compound; space group; theory; electronic DOS in a window of about ±0.2 eV centered on the Fermi energy [states/eV per atom]; spin polarization ratio near the Fermi energy [%]; largest atomic spin magnetic moment [μ_B]
tetragonal RhNi4; I4/m; PBEsol; 1.402; -51.17; 0.729